First-principles data

An O atom (bonded to 2 Ga and 1 Zn; 3.33 Å from the defect) at an O vacancy holding one H (charge +1; as H on metal; the missing O was bonded to 1 In, 1 Ga and 1 Zn; nearest metals In at 2.1 Å, Zn at 2.4 Å, Ga at 3.3 Å, In at 3.5 Å and Zn at 3.7 Å) in amorphous InGaZnO4 of low density (5.24 g/cm³) was studied in DFT-r2SCAN (remark: not checked against measurements; a learned potential made the glass; includes a lasting rearrangement of the glass; without the cell's charged background, about 0.2 eV higher per unit of positive charge; with the core hole its sign may differ), where its initial-state O 1s binding energy relative to the average for oxygen in the defect-free film equals 0.47 eV and its initial-state O 1s core-level shift (CLS) from the same atom's binding energy in the pristine structure equals 0.06 eV. Within transition-state theory on HSE06-D3(BJ)//r2SCAN+rVV10, the reaction [C2H3O2]* + Mo(NMe2)4 → NMe2* + [C2H3O2]Mo(NMe2)3 (Mo(NMe2)4 = tetrakis(dimethylamido)molybdenum) at a full inhibitor layer of acetic acid (bound by AcOH + OH* → C2H3O2* + H2O; 3.4 per nm²), less one molecule per cell, on amorphous SiO₂ surface with an OH density of 4.1 nm⁻² (1.45 nm² supercell, gas pressure 10 Pa) (remark: not checked against measurements; from a constrained structure, not a true saddle; one patch of a glass that a learned potential made; the slab has a lower form; with estimated vibrations) is found to have a lg(k/s⁻¹) for the reaction starting from the adsorbed state, 250 °C of 6.4. C on Si's site at the perfect 60° dislocation in Si (space group Fd-3m, cubic) (Burgers vector 1/2⟨110⟩, line along ⟨110⟩, glide plane (111), core structure: glide set, with a 5/7 ring and its core atoms paired along the line, one defect per 15.4 Å of line) was studied in HSE06 on r2SCAN geometries (remark: the same calculation in r2SCAN missed its lab check), where its defect–dislocation interaction energy, attraction counted as positive, Fermi energy 0.23 eV above the valence band edge equals 1.37 eV and its defect–dislocation interaction energy, attraction counted as positive, Fermi energy 0.73 eV above the valence band edge equals 1.37 eV. The ligand transfer F* + Hhfac → hfac* + HF, which hands hfac to a top Al atom (originally bonded to 6 F) on sixfold-coordinated site on the α-AlF₃ (01-12) surface (surface area of 1.92 nm² per cell) was studied in RPBE//r2SCAN+rVV10 (remark: r2SCAN+rVV10 missed its lab check on barriers), where its intrinsic activation energy (relative to the adsorbed reactant) equals 1.97 eV, its TS energy relative to separated reactants equals 1.65 eV and its ETS − E_products(ads) equals 1.90 eV. Within harmonic transition-state theory on r2SCAN+rVV10//rev-vdW-DF2, the reaction SiH2F2* → SiHF2* + H* on Ni/Si-terminated NiSi(111) (remark: the same calculation in rev-vdW-DF2 missed its lab check on barriers) is found to have a decadic logarithm of the forward rate coefficient in s⁻¹ at 200 °C of 10.1, a decadic logarithm of the forward rate coefficient in s⁻¹ at 300 °C of 10.3, a decadic logarithm of the forward rate coefficient in s⁻¹ at 400 °C of 10.5, a log10(k_rev/s⁻¹) at 300 °C, per site at unit coverages of -0.6 and a log10 of the reactive sticking coefficient at 300 °C of -2.4. Within transition-state theory on ωB97M-V//r2SCAN+rVV10, the reaction Cl* + BuSH → SBu* + HCl (BuSH = butanethiol) on chlorinated (-111) face of monoclinic-phase HfO₂ with 2.3 singly coordinated and 6.9 bridging Cl ligands per nm² (1.31 nm² supercell, gas pressure 10 Pa) (remark: not checked against measurements; includes the strain of a crowded layer) is found to have an activation energy from the local Arrhenius slope for gaseous product desorption at 250 °C of 0.24 eV and a log10(k_des/s⁻¹) of the gaseous product at 250 °C of 12.5. Within PBEsol + Landauer transport, interstitial C at the (10 -9 -1 7)/(5 -11 6 7) asymmetric grain boundary (22°) of hcp Ru (site no. 42 of 101 in order of increasing energy from a machine-learning potential, 0.84 solutes per nm²) (remark: the same calculation in r2SCAN missed its lab check on pure metals' clean boundaries; the solute changed the boundary's structure) is found to have a solute contribution to the specific grain boundary resistance of 0.034 fΩ m², an areal resistance of 0.701 fΩ m², a mean electron reflectivity seen from the (10 -9 -1 7) grain of 52.0 %, a mean electron reflectivity seen from the (5 -11 6 7) grain of 53.1 % and a conductance per area from the Landauer formula of 0.7496 ×10¹⁵ S/m². Within HISS, S on Si's site in zinc-blende SiGe (space group F-43m) (an ordered alloy, net spin 1 μB at charge +1 and 0 μB at charge 0) (remark: such values missed their lab check) is found to have an emission FWHM at 0 K for electron capture in charge state +1 of 0.06 eV and a PL FWHM (0 K, hole capture, initial charge 0) of 0.07 eV. Within ωB97X-D3(BJ), the gas-phase reaction CH3CH2SH + cyclo[NHSiH2NHSiH2] → CH3CH2SSiH2NHSiH2NH2 (second reactant: a molecular model of a silazane ring of two Si; surface modeled: silicon nitride) (remark: a structure keeps a stray imaginary mode) is found to have an entropy of activation at 298 K with respect to the free reactants (singlet channel, 1 bar standard state) of -176.3 J/(mol K) and a zero-point energy correction to the activation enthalpy from separated reactants (singlet pathway) of 0.1 kJ mol⁻¹. An In atom (bonded to 5 O at 2.05 to 2.23 Å) in In₂O₃ in the amorphous state (pristine, quenched model 2) was studied in HSE06 on r2SCAN geometries (remark: such values missed their lab check, which had only other elements; a learned potential made the glass), where its indium-115 quadrupolar coupling C_Q equals -148 MHz. splitting of Al(CH₃)₃Cl* into co-products Al(CH₃)₂Cl* and CH₃* on the (211) face of rhodium was studied in rev-vdW-DF2 (remark: this method missed its lab check; a pose with a barely broken bond is lower), where its transition-state energy relative to the adsorbed reactant equals 0.03 eV. the F_O defect in a-In-Ga-Zn-O with a cation ratio of In:Ga:Zn = 1:1:4 (O position, pre-defect bond distances (Å): 1.84 (Ga), 1.99 (Zn), 2.18 (In), 2.25 (Zn), EC − EF = 0, ref. ½F₂ and ½O₂) was studied in HISS (remark: a learned potential made the glass; not checked against measurements; one site in one model; in a larger cell the conduction band may take its electrons), where its E_form, charge state -1 equals 0.21 eV. Within DFT-HSE06, interstitial O in amorphous In-Ga-Zn oxide (In:Ga:Zn = 3:1:1) (at a site where it rests at charge 0 as a peroxide ion, with O bonded to Zn at 2.00 Å, In at 2.19 Å, In at 2.21 Å, and O bonded to In at 2.33 Å, In at 2.42 Å, Zn at 2.50 Å, In at 2.55 Å, Fermi level at the conduction band minimum, against ½O2) (remark: a learned potential made the glass; not checked against measurements, and a related check on crystals missed; one site in one model) is found to have an E_form, charge state 0 of 1.04 eV and an E_form, charge state -2 of -0.40 eV. the conversion of adsorbed CH₃C(CH₃)O and adsorbed oxygen into adsorbed CH₃C(CH₂)O and adsorbed OH on Mo(110) was studied in harmonic transition-state theory on rev-vdW-DF2 (remark: this method missed its lab check on barriers), where its log10 of the forward rate constant in site⁻¹ s⁻¹ at 200 °C and unit coverages equals 0.2, its log10 of the forward rate constant in site⁻¹ s⁻¹ at 300 °C and unit coverages equals 2.4, its log10 of the forward rate constant in site⁻¹ s⁻¹ at 400 °C and unit coverages equals 3.9 and its log10(k_rev/s⁻¹) at 300 °C, per site at unit coverages equals 6.4. The F–Si complex (Fᵢ–Si_Zr) in m-ZrO₂ (charge -1, atom: Si with 1 F at 1.54 Å, 3 O at 1.60 to 1.63 Å and 1 Zr at 2.83 Å, part of the defect) was studied in PBEsol ΔSCF on r2SCAN geometries (remark: such values missed their lab check; the frozen core may make Si's shifts 10 to 20% too large), where its Si 2p core-level binding energy shift relative to substitutional Si on the Zr site in charge state 0 equals -0.36 eV. Cu on Zn's site next to a vacancy of Zn in wurtzite ZnO (space group P63mc) (charge 0, spin 3/2, about C1 symmetry, nucleus: Zn with 4 O at 1.94 to 2.01 Å, 3.18 Å from the atom with the most spin) was studied in DD-PBE0 on HSE06 geometries (remark: sensitive to the k-mesh; the isotropic part lacks core polarization), where its ⁶⁷Zn Fermi contact parameter a equals -6.23 MHz and its axial component (A∥ − A_iso)/2 of the ⁶⁷Zn hyperfine tensor equals 0.84 MHz.